First-principles data

With r²SCAN, we obtain for PdLaSiN (space group P4/nmm) an E$_{form}$ of -1.3 eV/atom.
With MACE-MPA-0 (machine-learned potential), we obtain for Al$_{3}$CuTi$_{2}$ (space group R$\bar{3}$m) a lowest zone-centre optic mode frequency (negative when imaginary) of 91.47 1/cm.
With HSE, we obtain for chalcopyrite zinc tin diphosphide (+1.6% [001] uniaxial strain, lateral dimensions fixed) a lowest zone-centre optic mode frequency (negative when imaginary) of 87.65 1/cm.
With PBEsol+DMFT, we obtain for PdLiKCl$_{6}$ (space group P312) a largest lasting magnetic moment of any d shell in the paramagnetic regime of 0.000 μ_B and a highest instantaneous on-site magnetic moment of the d electrons of 1.073 μ_B.
Calculations on Bi$_{4}$Se$_{4}$I$_{3}$Br (space group Cm) with r2SCAN+D3(BJ) yield an E$_{form}$ of -0.6 eV/atom.
With HSE, we obtain for Fr6H2BrCl3 (space group Cm) (remark: doubtful) a hole effective mass m$_{h}$* harmonically averaged over directions of 6.982 m_0.
Calculations on WV$_{3}$ (space group Cmcm) with PET-OMat-S (machine-learned potential) yield a volume of 14 Å^3/atom.
With r²SCAN, we obtain for Sn$_{2}$LiNaBr$_{6}$ (space group R3) a static dielectric constant ε$_{0}$ of 11.
Calculations on Al$_{2}$CuIr (space group Fm$\bar{3}$m) with DFT-LDA yield a volume of 13 Å^3/atom.
With rVV10, we obtain for Ni5SbTe2 (space group I4/mmm) a calculated bandgap energy of 0.0 eV.
Calculations on Ga$_{4}$InCuTe$_{8}$ (space group P$\bar{4}$2m) with PET-OMAD-S (machine-learned potential) yield a stiffness matrix element C44 of 23.70 GPa, a Poisson's ratio from the Hill-averaged bulk and shear moduli of 0.258, an aggregate compressional wave velocity V$_{P}$ of 3.177 km/s, a polycrystalline shear wave velocity of 1.815 km/s and an elastic-constant Debye temperature T$_{D}$ of 193.4 K.
With SevenNet-l3i5 (machine-learned potential), we obtain for VCrW (space group I4mm) a volume of 14 Å^3/atom.
With HSE06+D3(BJ), we obtain for VSn2S6 (space group R-3) (on the lattice of ZrSn2S6) a lowest zone-centre optic mode frequency (negative when imaginary) of -160.8 1/cm.
Calculations on InGeTe$_{2}$ (space group R$\bar{3}$m) with vdW-DF yield a N(E) within ~0.2 eV of E$_{F}$ of 0.522 states/eV per atom and an average Fermi velocity of 6.155 10⁵ m/s.
Calculations on SnSi4 (space group I-4m2) with HSE yield a calculated min. direct gap of 0.732 eV.
With r2SCAN0, we obtain for Al$_{2}$Ga$_{4}$PSb$_{5}$ (space group P3m1) a calculated bandgap energy of 1.0 eV.
With r2SCAN+rVV10, we obtain for Zr$_{2}$SSe$_{2}$Te (space group P3m1) an E$_{form}$ of -1.5 eV/atom.
Calculations on Sn$_{3}$CdZnO$_{8}$ (space group Cm) (uniaxial [010] strain of +0.5%) with PET-MAD-S 1.6 (machine-learned potential) yield an energy difference ΔE with respect to the unstrained lattice of 0.217 meV per atom and a uniaxial tensile stress (negative in compression) of 1.112 GPa.
Calculations on Cu$_{3}$Ru$_{5}$ (space group Amm2) with r2SCAN+SOC yield a N(E) within ~0.2 eV of E$_{F}$ of 1.073 states/eV per atom.
With SevenNet-l3i5 (machine-learned potential), we obtain for SnHf$_{3}$ (space group P6$_{3}$/mmc) (remark: without LO-TO splitting) a highest phonon wavenumber at q = 0 (without LO–TO splitting) of 148 1/cm.
With GGA-PBEsol, we obtain for ZnPt$_{3}$CaSr (space group R3m) (at a pressure of 10 GPa) a lowest zone-centre optic mode frequency (negative when imaginary) of 80.13 1/cm.
Calculations on CaCo$_{2}$SiPb (space group I4mm) with HSE yield a volume of 18 Å^3/atom.
With r2SCAN+SOC, we obtain for MgBa (space group Cmcm) (remark: doubtful: it relaxed to a cell whose proportions differ from the given one's by over 8%) a volume of 45 Å^3/atom.
With optB86b-vdW, we obtain for Ni$_{2}$CoY$_{3}$ (space group P4/mmm) a magnetic moment of 0.1 μB per atom.